Computed values

LiMn2AsO6 (P1) (element: Li) was studied in r²SCAN+U, where its binding energy averaged over all Li atoms in the crystal equals 3.51 eV/atom, its average voltage for complete lithium deintercalation equals 3.51 V, its relative volume increase over the lattice with all lithium extracted equals 14.6 %, its decomposition energy after full lithium extraction (negative if stable) equals 29 meV atom⁻¹ and its energy above the convex hull with all lithium removed equals 29 meV atom⁻¹. LiCrO(SO4) (P-1) (element: Li) was studied in r²SCAN+U, where its binding energy averaged over all Li atoms in the crystal equals 3.61 eV/atom, its average voltage for complete lithium deintercalation equals 3.61 V, its relative volume increase over the lattice with all lithium extracted equals 5.7 %, its decomposition energy after full lithium extraction (negative if stable) equals 55 meV atom⁻¹ and its voltage averaged over the extraction of all lithium equals 3.61 V. Within r²SCAN+U, LiCoPO4 (P21) (element: Li) is found to have a binding energy averaged over all Li atoms in the crystal of 4.64 eV/atom, an average voltage for complete lithium deintercalation of 4.64 V, a relative volume increase over the lattice with all lithium extracted of 39.4 %, a decomposition energy after full lithium extraction (negative if stable) of 83 meV atom⁻¹ and an energy above the convex hull with all lithium removed of 83 meV atom⁻¹. LiMnCrO4 (Imma) (element: Li) was studied in r²SCAN+U, where its binding energy averaged over all Li atoms in the crystal equals 4.91 eV/atom, its average voltage for complete lithium deintercalation equals 4.91 V, its relative volume increase over the lattice with all lithium extracted equals 2.3 %, its decomposition energy after full lithium extraction (negative if stable) equals 170 meV atom⁻¹ and its voltage averaged over the extraction of all lithium equals 4.91 V. Within r²SCAN+U, LiAl2Cr3O8 (R3m) (element: Li) is found to have a binding energy averaged over all Li atoms in the crystal of 4.99 eV/atom, an average voltage for complete lithium deintercalation of 4.99 V, a relative volume increase over the lattice with all lithium extracted of 1.8 %, a decomposition energy after full lithium extraction (negative if stable) of 128 meV atom⁻¹ and a voltage averaged over the extraction of all lithium of 4.99 V. Within r²SCANh, LiThNSe (P4/nmm) (element: Li) is found to have a binding energy averaged over all Li atoms in the crystal of 2.91 eV/atom, an average voltage for complete lithium deintercalation of 2.91 V, a relative volume increase over the lattice with all lithium extracted of 27.5 % and a calculated band gap after complete Li removal of 0.00 eV. LiZnFeF6 (P-421m) (element: Li) was studied in r²SCAN+U, where its binding energy averaged over all Li atoms in the crystal equals 6.82 eV/atom, its average voltage for complete lithium deintercalation equals 6.82 V, its relative volume increase over the lattice with all lithium extracted equals -0.4 %, its decomposition energy after full lithium extraction (negative if stable) equals 71 meV atom⁻¹ and its voltage averaged over the extraction of all lithium equals 6.82 V. Within r²SCAN+U, LiCuVO4 (Imma) (element: Li) is found to have a binding energy averaged over all Li atoms in the crystal of 4.37 eV/atom, an average voltage for complete lithium deintercalation of 4.37 V, a decomposition energy after full lithium extraction (negative if stable) of 76 meV atom⁻¹, a voltage averaged over the extraction of all lithium of 4.37 V and an energy above the convex hull with all lithium removed of 76 meV atom⁻¹. Li2Ni3F12 (P-1) (element: Li) was studied in r²SCAN, where its binding energy averaged over all Li atoms in the crystal equals 6.90 eV/atom, its average voltage for complete lithium deintercalation equals 6.90 V, its relative volume increase over the lattice with all lithium extracted equals 2.5 %, its decomposition energy after full lithium extraction (negative if stable) equals 22 meV atom⁻¹ and its voltage averaged over the extraction of all lithium equals 6.90 V. LiNi4O4F (I4/mmm) (element: Li) was studied in r²SCAN+U, where its binding energy averaged over all Li atoms in the crystal equals 4.56 eV/atom, its average voltage for complete lithium deintercalation equals 4.56 V, its relative volume increase over the lattice with all lithium extracted equals 3.2 %, its decomposition energy after full lithium extraction (negative if stable) equals 94 meV atom⁻¹ and its voltage averaged over the extraction of all lithium equals 4.56 V. LiMnGaF7 (Cc) (element: Li) was studied in r²SCAN+U, where its binding energy averaged over all Li atoms in the crystal equals 6.27 eV/atom, its average voltage for complete lithium deintercalation equals 6.27 V, its relative volume increase over the lattice with all lithium extracted equals 4.0 %, its decomposition energy after full lithium extraction (negative if stable) equals 98 meV atom⁻¹ and its voltage averaged over the extraction of all lithium equals 6.27 V. LiMgFeF6 (P-421m) (element: Li) was studied in r²SCAN+U, where its binding energy averaged over all Li atoms in the crystal equals 7.23 eV/atom, its average voltage for complete lithium deintercalation equals 7.23 V, its relative volume increase over the lattice with all lithium extracted equals -1.5 %, its decomposition energy after full lithium extraction (negative if stable) equals 129 meV atom⁻¹ and its voltage averaged over the extraction of all lithium equals 7.23 V. LiCr2AsO6 (R3) (element: Li) was studied in r²SCAN+U, where its binding energy averaged over all Li atoms in the crystal equals 4.46 eV/atom, its average voltage for complete lithium deintercalation equals 4.46 V, its relative volume increase over the lattice with all lithium extracted equals 1.7 %, its decomposition energy after full lithium extraction (negative if stable) equals 132 meV atom⁻¹ and its voltage averaged over the extraction of all lithium equals 4.46 V. LiMnGe2O6 (C2/c) (element: Li) was studied in r²SCAN+U, where its binding energy averaged over all Li atoms in the crystal equals 4.22 eV/atom, its average voltage for complete lithium deintercalation equals 4.22 V, its relative volume increase over the lattice with all lithium extracted equals -0.2 %, its decomposition energy after full lithium extraction (negative if stable) equals 122 meV atom⁻¹ and its voltage averaged over the extraction of all lithium equals 4.22 V.